Simulation summary

When cadmium silicon arsenide [Pna2_1, orthorhombic] is calculated with a search for surface states (r²SCAN) (remark: may differ on a face or cut of like energy), the calculated combined extension of occupied and unoccupied surface states into the gap is 0.09 eV, the calculated extension of filled surface states into the gap from the valence band edge is 0.00 eV and the calculated band gap narrowing due to unoccupied surface states is 0.09 eV. When Ga4O7Sr [P6_3/m, hexagonal] is calculated with a search for surface states (r²SCAN) (remark: may differ on a face or cut of like energy), the calculated combined extension of occupied and unoccupied surface states into the gap is 0.31 eV, the calculated extension of filled surface states into the gap from the valence band edge is 0.26 eV and the calculated band gap narrowing due to unoccupied surface states is 0.06 eV. We ran a search for surface states (r²SCAN) on Ag2Al6AsP3S4 [Pm, monoclinic] and found that its calculated combined extension of occupied and unoccupied surface states into the gap is 0.05 eV, its calculated extension of filled surface states into the gap from the valence band edge is 0.05 eV and its calculated band gap narrowing due to unoccupied surface states is 0.00 eV. When Al2BeGaGeN5 [Cmc2_1, orthorhombic] (face: (0 1 0), atoms: as cut) is calculated with a search for surface states (r²SCAN), the calculated combined extension of occupied and unoccupied surface states into the gap is 0.33 eV, the calculated extension of filled surface states into the gap from the valence band edge is 0.22 eV and the calculated band gap narrowing due to unoccupied surface states is 0.11 eV. We ran a search for surface states (r²SCAN+rVV10) on O4PoTe [Pca2_1, orthorhombic] (remark: may differ on a face or cut of like energy; a learned potential puts a cut that couldn't be used 0.27 J/m² lower) and found that its calculated combined extension of occupied and unoccupied surface states into the gap is 0.08 eV, its calculated extension of filled surface states into the gap from the valence band edge is 0.08 eV and its calculated band gap narrowing due to unoccupied surface states is 0.00 eV. We ran a search for surface states (r²SCAN+rVV10) on Be2Se3Zn [Imm2, orthorhombic] (remark: may differ on a face or cut of like energy) and found that its calculated combined extension of occupied and unoccupied surface states into the gap is 0.21 eV, its calculated extension of filled surface states into the gap from the valence band edge is 0.00 eV and its calculated band gap narrowing due to unoccupied surface states is 0.21 eV. When AsClO4Sr2 [Pbcm, orthorhombic] is calculated with a search for surface states (r²SCAN), the calculated combined extension of occupied and unoccupied surface states into the gap is 0.09 eV, the calculated extension of filled surface states into the gap from the valence band edge is 0.09 eV and the calculated band gap narrowing due to unoccupied surface states is 0.00 eV. We ran a search for surface states (r²SCAN) on AlGa3N4 [Cmc2_1, orthorhombic] (remark: may differ on a face or cut of like energy) and found that its calculated combined extension of occupied and unoccupied surface states into the gap is 0.52 eV, its calculated extension of filled surface states into the gap from the valence band edge is 0.19 eV and its calculated band gap narrowing due to unoccupied surface states is 0.34 eV. When CdBeTe2 [Pna21] is calculated with a search for surface states (r²SCAN+rVV10) (remark: may differ on a face or cut of like energy), the calculated combined extension of occupied and unoccupied surface states into the gap is 0.00 eV, the calculated extension of filled surface states into the gap from the valence band edge is 0.00 eV and the calculated band gap narrowing due to unoccupied surface states is 0.00 eV. We ran a search for surface states (r²SCAN+rVV10) on Be2MgSSe3Zn [Pm, monoclinic] (face: (0 1 0)) and found that its calculated combined extension of occupied and unoccupied surface states into the gap is 0.04 eV, its calculated extension of filled surface states into the gap from the valence band edge is 0.00 eV and its calculated band gap narrowing due to unoccupied surface states is 0.04 eV. When Be2GaN4P [Pmn2_1, orthorhombic] is calculated with a search for surface states (r²SCAN), the calculated combined extension of occupied and unoccupied surface states into the gap is 0.34 eV, the calculated extension of filled surface states into the gap from the valence band edge is 0.17 eV and the calculated band gap narrowing due to unoccupied surface states is 0.17 eV. We ran a search for surface states (r²SCAN) on zircon-type yttrium arsenate [I4_1/amd, tetragonal] and found that its calculated combined extension of occupied and unoccupied surface states into the gap is 0.41 eV, its calculated extension of filled surface states into the gap from the valence band edge is 0.41 eV and its calculated band gap narrowing due to unoccupied surface states is 0.00 eV. We ran a search for surface states (r²SCAN) on Mg2CdZnTe4 [I-4] (remark: may differ on a face or cut of like energy) and found that its calculated combined extension of occupied and unoccupied surface states into the gap is 0.01 eV, its calculated extension of filled surface states into the gap from the valence band edge is 0.01 eV and its calculated band gap narrowing due to unoccupied surface states is 0.00 eV. When Ag4Br4Ge3H12I8P4Sn [P1, triclinic] is calculated with a search for surface states (r²SCAN), the calculated combined extension of occupied and unoccupied surface states into the gap is 0.00 eV, the calculated extension of filled surface states into the gap from the valence band edge is 0.00 eV and the calculated band gap narrowing due to unoccupied surface states is 0.00 eV. When calcite-type gallium borate is calculated with a search for surface states (r²SCAN), the calculated combined extension of occupied and unoccupied surface states into the gap is 1.01 eV, the calculated extension of filled surface states into the gap from the valence band edge is 0.73 eV and the calculated band gap narrowing due to unoccupied surface states is 0.28 eV. We ran a search for surface states (r²SCAN) on Al2GeMg2Te3 [P2_1, monoclinic] and found that its calculated combined extension of occupied and unoccupied surface states into the gap is 0.06 eV and its calculated band gap narrowing due to unoccupied surface states is 0.06 eV. When AgAlMg2Te4 [I-42m, tetragonal] (face: (1 1 0)) is calculated with a search for surface states (r²SCAN+rVV10), the calculated combined extension of occupied and unoccupied surface states into the gap is 0.15 eV, the calculated extension of filled surface states into the gap from the valence band edge is 0.00 eV and the calculated band gap narrowing due to unoccupied surface states is 0.15 eV. We ran a search for surface states (r²SCAN) on GaMg2N4P [Pmn2_1, orthorhombic] (face: (0 1 0)) and found that its calculated combined extension of occupied and unoccupied surface states into the gap is 0.80 eV, its calculated extension of filled surface states into the gap from the valence band edge is 0.20 eV and its calculated band gap narrowing due to unoccupied surface states is 0.60 eV. We ran a search for surface states (r²SCAN) on Be2MgSe4Zn [Pc, monoclinic] (remark: may differ on a face or cut of like energy) and found that its calculated combined extension of occupied and unoccupied surface states into the gap is 0.00 eV, its calculated extension of filled surface states into the gap from the valence band edge is 0.00 eV and its calculated band gap narrowing due to unoccupied surface states is 0.00 eV. When CuBe2AlTe3Se [P1] is calculated with a search for surface states (r²SCAN) (remark: may differ on a face or cut of like energy), the calculated combined extension of occupied and unoccupied surface states into the gap is 0.56 eV, the calculated extension of filled surface states into the gap from the valence band edge is 0.00 eV and the calculated band gap narrowing due to unoccupied surface states is 0.56 eV. When BeMgTe2 [I-42d, tetragonal] is calculated with a search for surface states (r²SCAN) (remark: may differ on a face or cut of like energy), the calculated combined extension of occupied and unoccupied surface states into the gap is 0.00 eV, the calculated extension of filled surface states into the gap from the valence band edge is 0.00 eV and the calculated band gap narrowing due to unoccupied surface states is 0.00 eV. We ran a search for surface states (r²SCAN) on CdMg6O7 [R-3m, rhombohedral] (atoms: as cut) and found that its calculated combined extension of occupied and unoccupied surface states into the gap is 0.37 eV, its calculated extension of filled surface states into the gap from the valence band edge is 0.00 eV and its calculated band gap narrowing due to unoccupied surface states is 0.37 eV.